Simulation summary

formula, symmetry, system, functional, result
TaNbVN3, P3m1, -, DFT-PBEsol, density of states within about 0.2 eV of the Fermi level 0.124 states/eV per atom
TlIn, "R-3m, No. 166", -, DFT-PBE, density of states within about 0.2 eV of the Fermi level 0.508 states/eV per atom; mean Fermi velocity 11.24 10⁵ m/s
SnMoS2Se2, "R3m, No. 160", -, r2SCAN+rVV10, density of states within about 0.2 eV of the Fermi level 0.216 states/eV per atom
SnSi3C2Ge2, Cm, "+2% uniaxial strain along [100], other dimensions held", DFT-PBE, "density of states within about 0.2 eV of the Fermi level 0.090 states/eV per atom; energy relative to the unstrained cell 4.720 meV/atom; uniaxial stress, positive in tension 4.477 GPa"
Zr4C3N, "R-3m, No. 166", -, DFT-PBEsol, density of states within about 0.2 eV of the Fermi level 0.171 states/eV per atom
Li2AlGa2As, "P3m1, No. 156", -1.5% biaxial strain in the (10-10) plane, DFT-PBEsol, "density of states within about 0.2 eV of the Fermi level 0.197 states/eV per atom; energy relative to the unstrained cell 2.131 meV/atom; mean in-plane stress, positive in tension -1.249 GPa"
Pt2Pd3Ge2Sn3, "P3m1, No. 156", -, DFT (LDA), density of states within about 0.2 eV of the Fermi level 0.447 states/eV per atom
Pt2Ni2SiGe3, Pm, -, DFT-PBEsol, density of states within about 0.2 eV of the Fermi level 0.345 states/eV per atom